DFT results

Q: What does optB88-vdW//rev-vdW-DF2 give for CCN on the (111) surface of rhodium (remark: the same calculation in rev-vdW-DF2 missed its lab check)?
A: The formation energy (against CH4(g), NH3(g) and H2(g)) is 3.62 eV.

Q: What does optB88-vdW//rev-vdW-DF2 give for c-C(CHC)CH(O)CHCCCH/Ru(101̄1) (remark: the same calculation in rev-vdW-DF2 missed its lab check)?
A: The formation energy (against CH4(g), H2O(g) and H2(g)) is 7.71 eV.

Q: What does rev-vdW-DF2 give for CH3C(CH3)NC adsorbed on Ni/Si-terminated NiSi(111) (remark: this method missed its lab check)?
A: The formation energy (against CH4(g), NH3(g) and H2(g)) is 3.63 eV.

Task: estimate the optB88-vdW//rev-vdW-DF2 result for CHNH2 adsorbed on Si/Ti-terminated C54-TiSi2(131) (axes a < b < c) (remark: the same calculation in rev-vdW-DF2 missed its lab check).
Answer: formation energy (against CH4(g), NH3(g) and H2(g)) 0.37 eV

Q: What does r²SCAN+rVV10//rev-vdW-DF2 give for CH3CCH2 adsorbed on Al-terminated RuAl(100) (remark: the same calculation in rev-vdW-DF2 missed its lab check)?
A: The formation energy (against CH4(g) and H2(g)) is 3.08 eV.

Task: estimate the optB88-vdW//rev-vdW-DF2 result for OCHNCHC(O)O adsorbed on Cu(111) (remark: the same calculation in rev-vdW-DF2 missed its lab check).
Answer: formation energy (against H2O(g), CH4(g), NH3(g) and H2(g)) 5.42 eV

Task: estimate the HSE06 result for interstitial H near the interface of amorphous SiO2 on amorphous InGaZnO4 (5.7 Å into the amorphous SiO2 from interface 1, bonded to 1 O at charge +1, bonded to 1 Si at charge -1, Fermi level at the VBM of amorphous InGaZnO4, against H2 molecules) (remark: one site in one model; its depth differs with its charge; not checked against measurements).
Answer: formation energy (charge +1) -2.46 eV

Q: What does HSE06 give for F on O's site in amorphous In-Zn oxide (In:Zn = 1:5) (at an O site originally bonded to Zn at 1.94 Å, In at 2.09 Å, In at 2.25 Å, Fermi level at the conduction band minimum, against ½F2 and ½O2) (remark: a learned potential made the glass; not checked against measurements; one site in one model; may include the glass's own relaxation)?
A: The formation energy (charge +1) is -1.49 eV.

Task: estimate the optB88-vdW//rev-vdW-DF2 result for CH2CH adsorbed on Ru/Si-terminated CsCl-type RuSi(110) (remark: the same calculation in rev-vdW-DF2 missed its lab check).
Answer: formation energy (against CH4(g) and H2(g)) 1.97 eV

Q: What does RPBE//rev-vdW-DF2 give for CH₃CH₂CH₂CH₂ on Si-terminated h-MoSi₂(101̄1) (remark: the same calculation in rev-vdW-DF2 missed its lab check)?
A: The formation energy (against CH4(g) and H2(g)) is 2.88 eV.

Task: estimate the HISS result for O_i defect in amorphous In-Zn oxide, cation ratio In:Zn = 5:1 (at a site where it rests at charge 0 as a peroxide ion, with O bonded to In at 2.19 Å, In at 2.20 Å, In at 2.64 Å, and O bonded to In at 2.13 Å, In at 2.29 Å, Fermi level at the conduction band minimum, against ½O2) (remark: a learned potential made the glass; not checked against measurements, and a related check on crystals missed; one site in one model).
Answer: formation energy (charge -2) -0.75 eV

Task: estimate the HSE06 (relaxed in HSE06) result for one N atom replacing one O atom in a-InGaZnO₄ at a reduced density of 5.24 g/cm³ (at an O site originally bonded to Ga at 1.86 Å, Ga at 1.88 Å, Zn at 2.04 Å, Fermi level at the conduction band minimum, against ½N2 and ½O2) (remark: a learned potential made the glass; not checked against measurements, and a related check on crystals missed; one site in one model).
Answer: formation energy (charge +1) 5.67 eV, formation energy (charge 0) 4.33 eV and formation energy (charge -1) 3.60 eV

Task: estimate the rev-vdW-DF2 result for SiH on Br/Mo(110) at an Br precoverage of 6.2 atoms/nm² (1.12 nm² cell) (remark: this method missed its lab check on clean surfaces).
Answer: formation energy (against SiH4(g) and H2(g)) -1.07 eV and change in adsorption energy from the clean surface (positive if weaker) 0.43 eV

Task: estimate the DD-PBE0 result for interstitial Cl in amorphous In-Ga-Zn-O with an In:Ga:Zn atomic ratio of 1:3:2 (mean over sites, Fermi level at the conduction band minimum, against ½Cl2) (remark: a learned potential made the glass; not checked against measurements).
Answer: formation energy (charge -1) -1.45 eV

Task: estimate the rev-vdW-DF2 result for AlI₄ adsorbed on Al-terminated γ-TiAl(110) (remark: this method missed its lab check).
Answer: formation energy (against Al(s), HI(g) and H2(g)) -5.92 eV

Q: What does HISS give for an O₂ molecule at an interstitial site in amorphous InGaZnO with an In:Ga:Zn ratio of 2:1:1 (at a site beside a void where it rests at charge 0 as a triplet O2 molecule, with O bonded to In at 2.61 Å, and O bonded to Zn at 2.30 Å, Fermi level at the conduction band minimum, against O2 gas) (remark: a learned potential made the glass; not checked against measurements, and a related check on crystals missed; without dispersion; one site in one model)?
A: The formation energy (charge 0) is 1.57 eV.

Task: estimate the optB88-vdW//rev-vdW-DF2 result for H adatom on Ir(111) already carrying 5.8 NH species/nm² (1.03 nm² cell) (remark: the same calculation in rev-vdW-DF2 missed its lab check on clean surfaces).
Answer: formation energy (against H2(g)) -0.46 eV and change in adsorption energy from the clean surface (positive if weaker) 0.01 eV

Task: estimate the RPBE//rev-vdW-DF2 result for Ni(acac) adsorbed on Al/Ni-terminated NiAl(110) (acac: acetylacetonate) (remark: the same calculation in rev-vdW-DF2 missed its lab check).
Answer: formation energy (against Ni(s), CH4(g), H2O(g) and H2(g)) 6.22 eV

Q: What does HSE06 give for interstitial H near the interface of amorphous Al2O3 on β-Ga2O3(-201) (0.0 Å into the β-Ga2O3 from interface 2, bonded to 1 O at charge +1, bonded to 1 Ga at charge -1, Fermi level at the VBM of β-Ga2O3, against H2 molecules) (remark: one site in one model; its depth differs with its charge; not checked against measurements)?
A: The formation energy (charge -1) is 4.54 eV.

Task: estimate the DD-PBE0 result for interstitial F in amorphous In-Ga-Zn oxide (In:Ga:Zn = 3:1:1) (at a site where it rests at charge -1 as a fluoride ion, with F bonded to In at 2.11 Å, In at 2.30 Å, Fermi level at the conduction band minimum, against ½F2) (remark: a learned potential made the glass; not checked against measurements; one site in one model).
Answer: formation energy (charge -1) -2.99 eV

Q: What does r²SCAN give for one added water molecule (whole or as two hydroxyls) in amorphous Ga-Zn oxide (Ga:Zn = 1:1) (at a site beside a void where it rests at charge 0 as two hydroxyls, with O bonded to Zn at 1.96 Å, Zn at 2.02 Å, Zn at 2.14 Å, and O bonded to Zn at 1.95 Å, Zn at 1.99 Å, Zn at 2.35 Å, Fermi level at the conduction band minimum, against water vapour) (remark: a learned potential made the glass; not checked against measurements, and a related check on crystals missed; without dispersion; one site in one model)?
A: The formation energy (charge 0) is -0.60 eV.

Task: estimate the HISS result for interstitial H near Si₃N₄-covered polar faces of GaN (2.5 Å into the amorphous Si3N4 from interface 2, the N face, (000-1), of GaN against Si3N4, bonded to 1 N at charge +1, bonded to 1 Si at charge -1, Fermi level at the VBM of GaN, against H2 molecules) (remark: one site in one model; not checked against measurements).
Answer: formation energy (charge +1) -4.20 eV

Q: What does r²SCAN+rVV10//rev-vdW-DF2 give for SiCl(CH3)2 adsorbed on Ni(111) (remark: the same calculation in rev-vdW-DF2 missed its lab check)?
A: The formation energy (against CH4(g), SiH4(g), HCl(g) and H2(g)) is -1.88 eV.

Task: estimate the RPBE//rev-vdW-DF2 result for SiH2I adsorbed on Si-terminated PtSi(011) (axes b < a < c) precovered with 6.3 Cl per nm² (1.58 nm² cell) (remark: the same calculation in rev-vdW-DF2 missed its lab check on clean surfaces).
Answer: formation energy (against SiH4(g), HI(g) and H2(g)) 0.46 eV and change in adsorption energy from the clean surface (positive if weaker) 1.69 eV